First-principles data

Co1 K2 O4 Sn1 (space group I4̄) was studied in r²SCAN+U, where its in-plane (ab) electron effective mass equals 0.43 m0 and its electron effective mass me* along the c direction equals 0.36 m0.
Cs2RbPdO2 (space group Pnnm) was studied in r²SCAN+rVV10, where its conduction-band effective mass along a equals 7.1 m0 and its electron effective mass me* along the c direction equals 9.6 m0.
Within r²SCAN+U+rVV10, Br4 Cl2 K2 Mn1 (space group C2/m) is found to have an electron effective mass me* along the c direction of 1.1 m0, a me* (⊥ bc) of 3.4 m0 and an electron effective mass me* along the b direction of 5.4 m0.
Within r²SCAN+rVV10, SrAsSe2F (space group P4/nmm) is found to have an in-plane (ab) electron effective mass of 0.095 m0 and an electron effective mass me* along the c direction of 12 m0.
Na3 O4 Pa1 (space group Fmmm) was studied in DFT-r2SCAN, where its electron effective mass me* along the c direction equals 12 m0 and its conduction-band effective mass along a equals 28 m0.
C₄H₄IN₃ (space group Cmce) was studied in r²SCAN+rVV10, where its electron effective mass me* along the b direction equals 1.8 m0, its conduction-band effective mass along a equals 2.5 m0 and its electron effective mass me* along the c direction equals 7.4 m0.
Within r²SCAN+rVV10, C6H10O2S (space group Pnma) is found to have a conduction-band effective mass along a of 1.1 m0, an electron effective mass me* along the c direction of 4.0 m0 and an electron effective mass me* along the b direction of 5.2 m0.
C₂₆H₃₈N₆S₂ (space group P1̄) was studied in r²SCAN+rVV10, where its electron effective mass at 13° from the b axis equals 1.5 m0 and its electron effective mass at 10° from the a axis equals 5.9 m0.
Within DFT-r2SCAN, O5 Pb2 W1 (space group C2/m) is found to have an effective electron mass at 5° to the ab-plane normal of 0.67 m0, an electron effective mass me* along the b direction of 0.77 m0 and an electron effective mass at 5° from the a axis of 2.2 m0.
P6 Si4 Sr3 (space group P2₁/m) was studied in DFT-r2SCAN, where its conduction-band effective mass along a equals 0.17 m0, its electron effective mass me* along the b direction equals 1.6 m0 and its effective mass of electrons along the ab-plane normal equals 4.8 m0.
Fe1 O8 Pa1 Pb2 (space group Cmmm) was studied in DFT-r2SCAN, where its electron effective mass me* along the c direction equals 0.54 m0, its conduction-band effective mass along a equals 0.54 m0 and its electron effective mass me* along the b direction equals 1.1 m0.
K2 Pt1 S1 Se1 (space group Imm2) was studied in r²SCAN+rVV10, where its conduction-band effective mass along a equals 0.34 m0, its electron effective mass me* along the c direction equals 0.55 m0 and its electron effective mass me* along the b direction equals 22 m0.